DFT results

## Y2SrTiO6 in R32
DFT (r2SCAN) results
remark: doubtful
hole conductivity effective mass (directional harmonic mean): 2.225 m_0

## bismoclite (BiOCl) in P4/nmm
vdW-DF-cx results
remark: doubtful: it relaxed to a cell whose proportions differ from the given one's by over 8%
hole conductivity effective mass (directional harmonic mean): 1.488 m_0

## SnSi2C3 in Cm, +0.75% biaxial strain in the (001) plane
DFT (r2SCAN) results
hole conductivity effective mass (directional harmonic mean): 0.434 m_0

## realgar (AsS) in P21/c, +3.6% shear strain between [010] and [001]
DFT (LDA) results
hole conductivity effective mass (directional harmonic mean): 1.172 m_0